Simulation summary

Calculations on SrPt2In5 (space group Immm) with DFT (r2SCAN) yield a mean atomic volume of 23.6 A^3/atom.